Simulation summary

Calculations on Co/Ti(0001) (single adatom, 3% biaxial compression) with PBEsol (remark: the same calculation in r2SCAN+rVV10 missed its lab check on metal adatoms; probably depends on the cell's size; the program warned about an electronic state; functionals disagree on its spin; the clean slab's structure differs between functionals) yield an adatom adsorption energy E_ads (gas-phase atom as zero, negative if bound) of -5.868 eV.
Calculations on a single Y adatom on monolayer WSe2 with rev-vdW-DF2 (remark: the same calculation in r2SCAN+rVV10 missed its lab check on metal adatoms; a closer site of lower spin may have been missed) yield an adatom adsorption energy E_ads (gas-phase atom as zero, negative if bound) of -1.613 eV.
With RPBE, we obtain for a single Ir adatom on Pt(111) under 3% of biaxial tension (remark: the same calculation in r2SCAN+rVV10 missed its lab check on metal adatoms; the program warned about an electronic state; functionals disagree on its spin) an adatom adsorption energy E_ads (gas-phase atom as zero, negative if bound) of -4.917 eV.
Calculations on a Pd adatom on Cu(100) with r2SCAN+rVV10 (remark: this method missed its lab check on metal adatoms) yield an adatom adsorption energy E_ads (gas-phase atom as zero, negative if bound) of -3.981 eV.
Calculations on a single Cu adatom on monolayer 1T-PtS2 with PBEsol (remark: the same calculation in r2SCAN+rVV10 missed its lab check on metal adatoms) yield an adatom adsorption energy E_ads (gas-phase atom as zero, negative if bound) of -2.267 eV.
With r2SCAN+rVV10, we obtain for a single Nb adatom on bare WC(0001), ending in W (remark: this method missed its lab check on metal adatoms) an adatom adsorption energy E_ads (gas-phase atom as zero, negative if bound) of -5.785 eV.
With RPBE, we obtain for a single C adatom on clean NiAl(110) (remark: not checked against measurements) an adatom adsorption energy E_ads (gas-phase atom as zero, negative if bound) of -6.169 eV.
With PBEsol, we obtain for a Sb adatom on Ir(111) (remark: not checked against measurements) an adatom adsorption energy E_ads (gas-phase atom as zero, negative if bound) of -4.970 eV.
With PBEsol, we obtain for a single copper adatom supported on monolayer HfSe2 in the 1T phase (remark: the same calculation in r2SCAN+rVV10 missed its lab check on metal adatoms) an adatom adsorption energy E_ads (gas-phase atom as zero, negative if bound) of -3.264 eV.
Calculations on a Sn adatom on Zn(0001) with PBEsol (remark: the same calculation in r2SCAN+rVV10 missed its lab check on metal adatoms) yield an adatom adsorption energy E_ads (gas-phase atom as zero, negative if bound) of -2.774 eV.
With r2SCAN+rVV10, we obtain for a single chromium adatom on the clean (100) surface of silicon with a p(2×2) buckled-dimer reconstruction (remark: this method missed its lab check on metal adatoms; the adatom is metastable, as it's lower once it enters or rearranges the surface) an adatom adsorption energy E_ads (gas-phase atom as zero, negative if bound) of -2.883 eV.
Calculations on a single palladium adatom on bare TiN(111) ending in Ti with RPBE (remark: the same calculation in r2SCAN+rVV10 missed its lab check on metal adatoms; the program warned about an electronic state; the slab's magnetism may be an artefact) yield an adatom adsorption energy E_ads (gas-phase atom as zero, negative if bound) of -3.991 eV.
With PBEsol, we obtain for a W adatom on Ag(100) (remark: the same calculation in r2SCAN+rVV10 missed its lab check on metal adatoms) an adatom adsorption energy E_ads (gas-phase atom as zero, negative if bound) of -3.160 eV.
With RPBE, we obtain for Co/Al(111) (single adatom, 1.5% biaxial compression) (remark: the same calculation in r2SCAN+rVV10 missed its lab check on metal adatoms; the adatom is metastable, as it's lower once it enters or rearranges the surface; functionals disagree on its spin) an adatom adsorption energy E_ads (gas-phase atom as zero, negative if bound) of -2.983 eV.
Calculations on a Hf adatom on Mo(100) with PBEsol (remark: the same calculation in r2SCAN+rVV10 missed its lab check on metal adatoms; probably depends on the cell's size) yield an adatom adsorption energy E_ads (gas-phase atom as zero, negative if bound) of -7.662 eV.
Calculations on a lone chromium adatom on otherwise adsorbate-free β-Si3N4(0001) with r2SCAN+rVV10 (remark: this method missed its lab check on metal adatoms; the adatom is metastable, as it's lower once it enters or rearranges the surface; it lies within the top layers, so is no ordinary adatom; functionals disagree on its spin; the surface is metastable, as it has a lower form) yield an adatom adsorption energy E_ads (gas-phase atom as zero, negative if bound) of -4.044 eV.
With PBEsol, we obtain for a single Fe adatom on bare monoclinic HfO2(-111) (remark: the same calculation in r2SCAN+rVV10 missed its lab check on metal adatoms; the adatom is metastable, as it's lower once it enters or rearranges the surface; functionals disagree on its spin) an adatom adsorption energy E_ads (gas-phase atom as zero, negative if bound) of -2.876 eV.
With HSE06+D3(BJ)//r2SCAN+rVV10, we obtain for a single Cl adatom on clean GaAs(110) (remark: not checked against measurements; the program warned about an electronic state) an adatom adsorption energy E_ads (gas-phase atom as zero, negative if bound) of -2.371 eV.
Calculations on an O adatom on Ni(100) with RPBE (remark: not checked against measurements) yield an adatom adsorption energy E_ads (gas-phase atom as zero, negative if bound) of -5.202 eV.
With r2SCAN+rVV10, we obtain for W/Au(111) (single adatom, 1.5% biaxial compression) (remark: this method missed its lab check on metal adatoms; the adatom is metastable, as it's lower once it enters or rearranges the surface) an adatom adsorption energy E_ads (gas-phase atom as zero, negative if bound) of -3.025 eV.
Calculations on a V adatom on Fe(100) with RPBE (remark: the same calculation in r2SCAN+rVV10 missed its lab check on metal adatoms; functionals disagree on its spin) yield an adatom adsorption energy E_ads (gas-phase atom as zero, negative if bound) of -4.387 eV.
With RPBE, we obtain for a Co adatom on Mg(0001) (remark: the same calculation in r2SCAN+rVV10 missed its lab check on metal adatoms) an adatom adsorption energy E_ads (gas-phase atom as zero, negative if bound) of -2.143 eV.
Calculations on a single nitrogen adatom supported on monolayer HfS2 in the 1T phase with HSE06+D3(BJ)//r2SCAN+rVV10 (remark: not checked against measurements; the adatom is metastable, as it's lower once it enters or rearranges the surface) yield an adatom adsorption energy E_ads (gas-phase atom as zero, negative if bound) of -1.613 eV.
With HSE06+D3(BJ)//r2SCAN+rVV10, we obtain for a single Al adatom on 3%-biaxially-tensile-strained monolayer MoS2 (remark: the same calculation in r2SCAN+rVV10 missed its lab check on metal adatoms; the program warned about an electronic state; may depend on the cell and k-mesh) an adatom adsorption energy E_ads (gas-phase atom as zero, negative if bound) of -2.210 eV.
Calculations on an O adatom on Nb(100) with PBEsol (remark: not checked against measurements) yield an adatom adsorption energy E_ads (gas-phase atom as zero, negative if bound) of -8.456 eV.
Calculations on a single Os adatom on bare InP(110) with PBEsol (remark: the same calculation in r2SCAN+rVV10 missed its lab check on metal adatoms; the adatom is metastable, as it's lower once it enters or rearranges the surface) yield an adatom adsorption energy E_ads (gas-phase atom as zero, negative if bound) of -4.976 eV.
With PBEsol, we obtain for one Cl adatom on adsorbate-free wurtzite ZnO(10-10) (remark: not checked against measurements) an adatom adsorption energy E_ads (gas-phase atom as zero, negative if bound) of -2.136 eV.
Calculations on a single P adatom on clean InAs(110) with rev-vdW-DF2 (remark: not checked against measurements; the adatom is metastable, as it's lower once it enters or rearranges the surface) yield an adatom adsorption energy E_ads (gas-phase atom as zero, negative if bound) of -2.344 eV.
Calculations on a single Cr adatom on clean TiC(100) with r2SCAN+rVV10 (remark: this method missed its lab check on metal adatoms) yield an adatom adsorption energy E_ads (gas-phase atom as zero, negative if bound) of -2.010 eV.
Calculations on a Ta adatom on W(211) with PBEsol (remark: the same calculation in r2SCAN+rVV10 missed its lab check on metal adatoms) yield an adatom adsorption energy E_ads (gas-phase atom as zero, negative if bound) of -8.689 eV.
Calculations on Au/Rh(111) (single adatom, 3% biaxial compression) with PBEsol (remark: the same calculation in r2SCAN+rVV10 missed its lab check on metal adatoms) yield an adatom adsorption energy E_ads (gas-phase atom as zero, negative if bound) of -3.259 eV.
With PBEsol, we obtain for a single silicon adatom supported on monolayer SnS2 in the 1T phase (remark: not checked against measurements) an adatom adsorption energy E_ads (gas-phase atom as zero, negative if bound) of -3.462 eV.